When Mg-doped polar orthorhombic HfO2 (Pca2₁) with Mg on 6.25% of cation sites and charge-compensating vacancies on 3.12% of O sites (coherently strained (001) film, +2% biaxial, disorder represented by one Hf30Mg2O62 quasirandom cell, single ferroelectric domain, 1-axis long, 3-axis parallel to the fluorite-referenced polarization) is calculated with r2SCAN+rVV10 (remark: not checked against measurements), the piezoelectric constant e33 is -1.40 C/m², the piezoelectric constant e31 is -2.01 C/m², the piezoelectric constant e32 is -1.33 C/m², the piezoelectric constant e15 is -0.31 C/m² and the piezoelectric constant e24 is 0.45 C/m².
We ran rev-vdW-DF2//r2SCAN+rVV10 on the reaction [C2H3O2]* + Hf(OiPr)4 → OiPr* + [C2H3O2]Hf(OiPr)3 (Hf(OiPr)4 = tetraisopropoxohafnium) at a full inhibitor layer of acetic acid (bound by AcOH + NH2* → C2H3O2* + NH3; 4.3 per nm²) on a-Si3N4 surface bearing 4.3 NH2 groups and 4.3 NH groups per nm² (supercell area of 1.16 nm²) (remark: not checked against measurements; crowded by its periodic images; its edge-sharing tetrahedra may be unusually reactive; one patch of a glass that a learned potential made; the slab has a lower form) and found that its activation barrier (from the adsorbed state) is 2.58 eV.
When HfO2 in the polar orthorhombic Pca2_1 phase (stress-free, single domain, axis 1 the long one and 3 along the polarization as counted from fluorite) is calculated with DFT (LDA) (remark: not checked against measurements), the piezoelectric constant d33 is -2.5 pm/V, the piezoelectric constant d31 is -1.4 pm/V, the piezoelectric constant d32 is -1.8 pm/V, the piezoelectric constant d15 is -1.6 pm/V, the piezoelectric constant d24 is 7.3 pm/V and the piezoelectric constant d33,f of a clamped film (along c) is -3.64 pm/V.
We ran RPBE//r2SCAN+rVV10 on the reaction HfCp(NMe2)3 → Hf(NMe2)3* + C5H5* (HfCp(NMe2)3 = (cyclopentadienyl)tris(dimethylamido)hafnium) on Co (0001), bare (supercell area of 0.84 nm²) (remark: r2SCAN+rVV10 missed its lab check on barriers; from a constrained structure, not a true saddle) and found that its transition-state energy (relative to the separated reactants) is 1.03 eV.
We ran rev-vdW-DF2//r2SCAN+rVV10 on Ti(NMe2)4 adsorbed on a free monolayer of WSe2 (molecularly adsorbed at 0.66 per nm²) (remark: not checked against measurements) and found that its adsorption energy (negative if bound) is -0.62 eV.
When a C atom (bonded to 3 H and C; one of 4 alike) of gaseous tetrakis(ethylmethylamido)zirconium (Zr(NEtMe)4) (in the isolated-molecule limit) is calculated with PBEsol ΔSCF on r2SCAN+rVV10 geometries (remark: its lab check passed, but lacked some of these elements), the core-level C 1s binding energy (from the vacuum level, calibrated to one measured line) is 290.08 eV and the core-level C 1s binding-energy shift (relative to C bonded to 4 H in gaseous CH4) is -0.76 eV.
We ran r2SCAN+rVV10 on the reaction NMe2* + H* → HNMe2 (ligand's removal by adsorbed hydrogen; following HNMe2 → NMe2* + H*) on bare Mo(110) (1.12 nm² cell) (remark: not checked against measurements) and found that its activation barrier is 1.71 eV, its reverse barrier (from the adsorbed products) is 0.85 eV and its overall barrier (largest rise from any state to a later one, desorption included) is 2.31 eV.
When an isolated pair of neutral B and Xe atoms (lowest electronic state found, spin-unrestricted) is calculated with scalar-relativistic CCSD(T) (remark: unlike r2SCAN's), the net number of unpaired spins (1.2 Å apart) is 1, the net number of unpaired spins (1.3 Å apart) is 1, the net number of unpaired spins (1.4 Å apart) is 1, the net number of unpaired spins (1.5 Å apart) is 1 and the net number of unpaired spins (1.6 Å apart) is 1.
We ran HISS + one-dimensional multiphonon theory with HSE06 coupling on Rh on Ga's site in InGaZnO4 (space group P2/m) (with its cations ordered, net spin 0 μB at charge +2 and 1 μB at charge +1) (remark: from an extrapolated curve; other routes probably dominate; depends on where the coupling is taken; such values missed their lab check badly, and real capture can be far faster) and found that its direct multiphonon capture cross-section at 300 K (electron capture at charge +2) is 3.6e-22 cm².
We ran CCSD(T)//PBE0-D3(BJ) on the gas-phase reaction B(OEt)3 + H2O → B(OH)(OEt)2 + EtOH (remark: not checked against measurements) and found that its reaction enthalpy at 298 K is 8.7 kJ/mol.
We ran DFT (r2SCAN) on an In atom (with a share of the trapped electrons; neighbours O at 2.07, 2.18 and 2.22 Å; nearest metal In at 2.84 Å; 1.69 Å from the defect) at an O vacancy (charge 0; the missing O was bonded to 4 In; nearest metals In at 1.7 Å, In at 1.8 Å, In at 2.5 Å, Zn at 2.9 Å and In at 2.9 Å) in amorphous In-Zn-O with In:Zn = 1:2 (remark: such values missed their lab check, which had only other elements; a learned potential made the glass; includes a lasting rearrangement of the glass) and found that its quadrupole coupling C_Q of ¹¹⁵In is -342 MHz and its field-gradient asymmetry η is 0.88.
We ran ωB97M-V//PBE0-D3(BJ) on the gas-phase reaction Sn(OMe)2 → Sn(OMe) + OMe (remark: not checked against measurements) and found that its bond dissociation enthalpy at 298 K is 335.8 kJ/mol, its Gibbs energy of reaction at 298 K and 1 bar is 288 kJ/mol, its Gibbs energy of reaction at 500 K and 1 bar is 255 kJ/mol and its Gibbs energy of reaction at 700 K and 1 bar is 221 kJ/mol.